DFT results

Compound & Space group & System & Method & Remark & Result \\
\hline
a-SiO2 (4.1 OH/nm²) & - & band of the C-C stretch of CH bonded to two C (mixed with the bend of CH bonded to two C; the highest in wavenumber of 4 such; 2 modes per cell) at the reacting site after the step O-H* + SiPh(OMe)3 → O-SiPh(OMe)2* + MeOH, 1.5 nm² cell & GGA-PBEsol & such values missed their lab check in r2SCAN+rVV10; one small patch, and a learned potential made the glass; the product may have lower forms & intensity-weighted band center in the harmonic approximation 1593 1/cm \\
H-terminated Si(110) (one H per surface Si atom) & - & band of the antisymmetric C-H stretch of CH3 bonded to Si (6 modes per cell) at the reacting site after the step Si-H* + SiMe3(NMe2) → Si-SiMe3* + HNMe2, 1.3 nm² cell & GGA-PBEsol & the product may have lower forms & intensity-weighted band center in the harmonic approximation 3031 1/cm \\
NH2/NH-terminated β-Si3N4(0001) (6.0 NH2 nm⁻², 6.0 NH nm⁻²) & - & band of the N-H stretch of hydrogen-bonded NH2 bonded to Si (one mode per cell) at the reacting site after the step N-H* + Hf(NMe2)4 → N-Hf(NMe2)3* + HNMe2, 1.5 nm² cell & rev-vdW-DF2 & such values missed their lab check in r2SCAN+rVV10; the product may have lower forms & ν̃_harm 3267 1/cm \\
α-Al2O3 & R-3c & complex formed by a C-on-O substitution and a H interstitial, charge -1, C1 symmetry, local vibrational mode: the 4th highest of 4, an asymmetric Al-C-Al stretch & r²SCAN & its lab check passed, but had no case like this; may lie within the host's longitudinal optical band & ν_harm 906 1/cm; wavenumber ν̃ in the harmonic approximation for ²H on the defect's H site 900 1/cm; harmonic frequency with ¹³C substituted for ¹²C at the defect C atom 889 1/cm \\
hydroxylated (-111)-oriented monoclinic HfO2 surface with 2.3 × 10¹⁴ terminal and 2.3 × 10¹⁴ bridging OH per cm² & - & band of the bend of OH bonded to two Hf (the highest in wavenumber of 3 such; one mode per cell) at the reacting site after the step OH* + EtSH → SEt* + H2O, 1.3 nm² cell & rev-vdW-DF2 & such values missed their lab check in r2SCAN+rVV10; the product may have lower forms & ν̃_harm 1042 1/cm \\